{"compound": "aqueous conversion of [Co(NO3)2(H2O)4]⁺ (octahedral, singlet, ligand bound by 2 O) to [Co(NO3)2(H2O)3]⁺ (pentagonal bipyramidal, quintet, ligand bound by 4 O)", "system": "balanced by liquid water; ligand, in any protonation state: nitrate", "method": "LC-ωPBE-D3(BJ)/SMD//B3LYP-D4 with no outer waters", "remark": "not checked against measurements", "standard Gibbs energy change at 25 °C [kJ/mol]": 19.5}
{"compound": "aqueous conversion of [Ga(C5H8NO2)(H2O)4]²⁺ (octahedral, singlet, ligand bound by 1 amine N and 1 carboxyl O) to [Ga(C5H9NO2)(OH)(H2O)3]²⁺ (trigonal bipyramidal, singlet, ligand bound by 1 carboxyl O, protonated at amine N)", "system": "balanced by liquid water; ligand, in any protonation state: L-prolinate", "method": "ωB97M-V/SMD//B3LYP-D4 with no outer waters", "remark": "not checked against measurements", "standard Gibbs energy change at 25 °C [kJ/mol]": 16.5}
{"compound": "the aqueous conversion of [Ge(C7H4O3)(OH)3]⁻ (trigonal bipyramidal, singlet, ligand bound by 1 carboxyl O and 1 phenolic O) to [Ge(C7H5O3)(OH)4]⁻ (trigonal bipyramidal, singlet, ligand bound by 1 carboxyl O, protonated at phenolic O)", "system": "balanced by liquid water; ligand, in any protonation state: salicylate", "method": "ωB97M-V/SMD//B3LYP-D4 with no outer waters", "remark": "not checked against measurements", "standard Gibbs energy change at 25 °C [kJ/mol]": 2.1}
{"compound": "aqueous conversion of [Ca(C6H5O7)(OH)(H2O)3]²⁻ (distorted capped trigonal prismatic, singlet, ligand bound by 1 alcohol OH and 2 carboxyl O, protonated at coordinated alcohol O) to [Ca(C6H4O7)(H2O)5]²⁻ (capped trigonal prismatic, singlet, ligand bound by 1 alcohol O and 1 carboxyl O)", "system": "balanced by liquid water; ligand, in any protonation state: citrate", "method": "ωB97M-V/SMD//B3LYP-D4 with no outer waters", "remark": "not checked against measurements", "standard Gibbs energy change at 25 °C [kJ/mol]": 26.2}